Al7Te10 in R32, neutral tellurium vacancy (site 1 of 5), 34-atom host supercell, Te-rich regime | PET-MAD-S 1.6 (machine-learned potential) | defect formation enthalpy ΔH_f 2.89 eV
β′-molybdic anhydride, neutral hydrogen interstitial defect, 32-atom host supercell, Mo-rich regime | DFT-LDA (remark: doubtful: it includes the strain energy of another functional's geometry) | defect formation enthalpy ΔH_f -1.40 eV
Zn3Ta2O8 in C2/c, neutral tantalum antisite on the zinc site (site 1 of 2), vs. pure elements, 26 atoms/cell | GGA-PBE (remark: doubtful: it includes the strain energy of another functional's geometry) | defect formation enthalpy ΔH_f 1.93 eV
InGaAs2 in R3m, neutral arsenic antisite on the indium site (site 2 of 2), vs. pure elements, 32 atoms/cell | GGA-PBE (remark: doubtful) | defect formation enthalpy ΔH_f 1.36 eV
GaAl4As4Sb in R3m, neutral gallium antisite on the aluminum site (site 3 of 4), vs. pure elements, 40 atoms/cell | GGA-PBEsol | defect formation enthalpy ΔH_f 0.27 eV
SnGeSSe in Pm, neutral selenium antisite on the sulfur site (next to 3 Sn), vs. pure elements, 32 atoms/cell | rev-vdW-DF2 | defect formation enthalpy ΔH_f 0.28 eV
NbWTi2O8 in Cm, neutral tungsten antisite on the titanium site (site 1 of 2), vs. pure elements, 36 atoms/cell | r2SCAN meta-GGA (remark: doubtful) | defect formation enthalpy ΔH_f 4.58 eV
InGa2PSb2 in Imm2, neutral Sb-on-Ga antisite (next to 2 P and 2 Sb), 30-atom cell, from the pure elements | SevenNet-l3i5 (machine-learned potential) | defect formation enthalpy ΔH_f 1.13 eV
HfTa2NbC4 in C2/m, neutral niobium antisite on the tantalum site, vs. pure elements, 32 atoms/cell | GGA-PBEsol | defect formation enthalpy ΔH_f 0.13 eV
LiCu3 in I4/mmm, neutral copper vacancy (site 2 of 2), 32-atom host supercell, Li-rich regime | PET-OMat-S (machine-learned potential) | defect formation enthalpy ΔH_f 0.93 eV
Ga3P2Sb in I-4m2, neutral phosphorus vacancy, vs. pure elements, 30 atoms/cell | DFT-LDA (remark: doubtful: it includes the strain energy of another functional's geometry) | defect formation enthalpy ΔH_f 3.28 eV
HfZrGe2O8 in I-4, neutral Zr-on-Ge antisite (site 1 of 2), 24-atom cell, from the pure elements | SevenNet-0 (machine-learned potential) | defect formation enthalpy ΔH_f -4.31 eV
TiSnS3Se in P3m1, neutral titanium antisite on the tin site (next to 6 S), vs. pure elements, 36 atoms/cell | rVV10 | defect formation enthalpy ΔH_f -2.38 eV
CaHfO2F2 in R3m, neutral Ca vacancy, 24-atom cell, from the pure elements | PET-OMat-S+D3(BJ) (machine-learned potential) | defect formation enthalpy ΔH_f 10.02 eV
Zr2V2GeSi in P4mm, neutral Ge-on-Zr antisite (5-fold site), 24-atom cell, from the pure elements | GGA-PBEsol | defect formation enthalpy ΔH_f 3.41 eV
Ge2STe in Cm, neutral tellurium vacancy, vs. pure elements, 36 atoms/cell | r2SCAN meta-GGA (remark: doubtful: it includes the strain energy of another functional's geometry) | defect formation enthalpy ΔH_f 2.10 eV